First-principles data

| compound | symmetry | system | method | result |
|---|---|---|---|---|
| ZrBrCl | #187 | - | vdW-DF-cx | ΔHf -1.63 eV atom⁻¹ |
| NaAlB2O5 | #1 | - | r²SCAN+rVV10 | crystal density 2.63 g/cm^3; energy relative to the most stable decomposition products 66 meV per atom; cohesive energy per atom 6.25 eV atom⁻¹ |
| ZnAl3 | #221 | wavelength: 200, thickness: 10 | r²SCAN | C*ab 2; solar absorption efficiency of a flat surface 11 %; visible light transmittance of a 10 nm thick film 7 %; hyperbolic bandwidth 0.00 eV |
| Hg3AsS4Cl | #186 | temperature: 300, bands: hse06, carriers: electrons, doping: 19 | strained cells' stresses (r²SCAN+rVV10) | longitudinal modulus used as AMSET input 59 GPa |
| KSbO2 | C2/c | - | rev-vdW-DF2 | cell volume per atom 18.6 Å³ per atom |
| Li3BaCd2P3 | #160 | - | r²SCAN+rVV10 | crystal density 4.34 g/cm^3; energy relative to the most stable decomposition products 32 meV per atom; cohesive energy per atom 3.01 eV atom⁻¹ |
| Mo6Mn | #148 | - | r²SCAN | maximum local magnetic moment 3.28 Bohr magnetons; magnetization 0.00 T; abs((N_↑ − N_↓)/(N_↑ + N_↓)) at EF 0.0 %; E(lowest non-FM order) − E(FM) -5.6 meV per magnetic atom |
| ZnZrNI3 | #59 | - | DD-RSH-CAM with spin-orbit coupling | calculated energy band gap 2.35 eV |
| Be7SiN6 | #157 | - | r²SCAN, of the electrons alone, at long wavelengths | refractive index n 2.093; linear birefringence 0.104 |
| BaGaSbO | #63 | - | r²SCAN | heavier-carrier mean m* 0.58 m_e |
| Li5Pd4 | P-3m1 | - | r²SCAN | signed spin polarisation of the current (majority +, minority −) 0.0 % |
| CaSnS2 | P4/mmm | - | vdW-DF3-opt2 | crystal density 3.91 g/cm^3; energy relative to the most stable decomposition products 29 meV per atom; density of states at the Fermi energy 0.00 per eV per atom |